Simulation summary

Task: estimate the DFT (PBEsol) result for a W$_{\mathrm{Cr}}$ center in Al$_2$CrGa in I4/mmm (1 of 8 replaced).
Answer: DOS near E$_F$ (about ±0.4 eV) 0.325 states/eV per atom, spin polarization near the Fermi level -3.08 %, total magnetic moment per cell 0.816 Bohr magnetons and largest atomic spin magnetic moment 1.793 Bohr magnetons

Q: What does mBEEF give for CoLa$_6$Pt$_5$Sc$_3$ in C2/m (dopants far apart)?
A: The DOS near E$_F$ (about ±0.4 eV) is 0.958 states/eV per atom.

Task: estimate the DFT (PBEsol) result for GaLi$_2$Rh in F$\bar{4}$3m.
Answer: DOS near E$_F$ (about ±0.4 eV) 0.310 states/eV per atom

Q: What does HISS give for AlCo$_4$La in P$\bar{6}$m2 (remark: doubtful: the cell isn't fully relaxed)?
A: The DOS near E$_F$ (about ±0.4 eV) is 0.402 states/eV per atom, the spin polarization near the Fermi level is -15.39 % and the largest atomic spin magnetic moment is 2.369 Bohr magnetons.

Task: estimate the r2SCAN+SOC result for a Pt$_{\mathrm{Pd}}$ center in CaPd$_2$Zn$_2$ in P4/mbm (1 of 12 replaced).
Answer: DOS near E$_F$ (about ±0.4 eV) 0.317 states/eV per atom

Q: What does vdW-DF-cx give for Ge$_2$Ni$_4$Sn$_2$Ti$_3$ in Immm?
A: The DOS near E$_F$ (about ±0.4 eV) is 0.731 states/eV per atom.

Task: estimate the DFT (PBEsol) result for Bi$_2$CaO$_6$Ru in R3.
Answer: DOS near E$_F$ (about ±0.4 eV) 0.366 states/eV per atom, spin polarization near the Fermi level -68.73 % and largest atomic spin magnetic moment 1.135 Bohr magnetons

Q: What does BLYP give for Co substituting for Cu in La5CuBi3 in P63/mcm (1 in 4) (remark: doubtful)?
A: The DOS near E$_F$ (about ±0.4 eV) is 1.061 states/eV per atom and the total magnetic moment per cell is 0.025 Bohr magnetons.

Q: What does r2SCAN meta-GGA give for a neutral V$_{\mathrm{Sc}}$ center (next to 12 Al and 4 Sc) in Al$_8$LaSc$_3$ in Cm (calculated in a cell of 36 atoms)?
A: The DOS near E$_F$ (about ±0.4 eV) is 0.526 states/eV per atom.

Q: What does r2SCAN meta-GGA give for Au substituting for Rh in Y4RhAl in F-43m (1 in 4)?
A: The DOS near E$_F$ (about ±0.4 eV) is 0.831 states/eV per atom.

Task: estimate the DFT (PBEsol) result for a Cd$_{\mathrm{Mg}}$ center in LaMgPt in P4/nmm (1 of 8 replaced).
Answer: DOS near E$_F$ (about ±0.4 eV) 0.643 states/eV per atom

Q: What does r2SCAN+SOC give for Zr substituting for Ta in MgTaNi2 in P4/mmm (1 in 8)?
A: The DOS near E$_F$ (about ±0.4 eV) is 0.612 states/eV per atom.

Q: What does rev-vdW-DF2 give for Cu substituting for Mn in MnAl6 in Cmcm (1 in 4)?
A: The DOS near E$_F$ (about ±0.4 eV) is 0.353 states/eV per atom.

Q: What does DFT (PBEsol) give for a neutral Vac$_{\mathrm{F}}$ center in F$_6$NaRb$_2$V in Fm$\bar{3}$m (calculated in a cell of 30 atoms)?
A: The DOS near E$_F$ (about ±0.4 eV) is 0.416 states/eV per atom, the spin polarization near the Fermi level is 99.98 %, the total magnetic moment per cell is 7 Bohr magnetons and the largest atomic spin magnetic moment is 1.937 Bohr magnetons.

Q: What does HSE06 hybrid DFT give for Au$_3$Cu$_{13}$ in Amm2?
A: The DOS near E$_F$ (about ±0.4 eV) is 0.225 states/eV per atom.

Task: estimate the r2SCAN meta-GGA result for a neutral V$_{\mathrm{Ge}}$ center (9-fold site) in Ge$_3$Y$_5$ in Fmmm (calculated in a cell of 32 atoms).
Answer: DOS near E$_F$ (about ±0.4 eV) 0.939 states/eV per atom

Q: What does r2SCAN meta-GGA give for Au$_4$PbTi$_{11}$ in Immm (dopants on nearby sites)?
A: The DOS near E$_F$ (about ±0.4 eV) is 0.989 states/eV per atom.

Q: What does r2SCAN+SOC give for AgPd$_5$Si in P4/mmm?
A: The DOS near E$_F$ (about ±0.4 eV) is 0.469 states/eV per atom.

Task: estimate the DFT (PBEsol) result for Br substituting for S in PdBiS in P213 (1 in 8).
Answer: DOS near E$_F$ (about ±0.4 eV) 0.359 states/eV per atom

Task: estimate the DFT (PBEsol) result for Ba$_2$Co$_4$La$_2$O$_{11}$ in Pmmm.
Answer: DOS near E$_F$ (about ±0.4 eV) 0.686 states/eV per atom, spin polarization near the Fermi level -62.16 % and largest atomic spin magnetic moment 1.843 Bohr magnetons

Q: What does HSE06 hybrid DFT give for Mg substituting for Co in C15 TiCo2 in Fd-3m (1 in 16)?
A: The DOS near E$_F$ (about ±0.4 eV) is 0.862 states/eV per atom.

Task: estimate the rev-vdW-DF2 result for a neutral V$_{\mathrm{S}}$ center in MoS$_2$Te$_2$Ti in P$\bar{6}$m2 (calculated in a cell of 24 atoms).
Answer: DOS near E$_F$ (about ±0.4 eV) 0.508 states/eV per atom, total magnetic moment per cell 0.005 Bohr magnetons and largest atomic spin magnetic moment 0.001 Bohr magnetons

Task: estimate the DFT (PBEsol) result for Li substituting for Ag in Sr7Ag3 in P63mc (16.7% Li).
Answer: DOS near E$_F$ (about ±0.4 eV) 0.933 states/eV per atom

Q: What does HSE06 hybrid DFT give for a neutral V$_{\mathrm{Sc}}$ center in Ag$_4$HfSc in P4/mmm (calculated in a cell of 24 atoms)?
A: The DOS near E$_F$ (about ±0.4 eV) is 0.425 states/eV per atom.